First-principles data

Calculations on ZrTeS4 in P2/m with PET-OMAD-S+D3(BJ) (machine-learned potential) yield an atomic volume of 22 Å³/atom.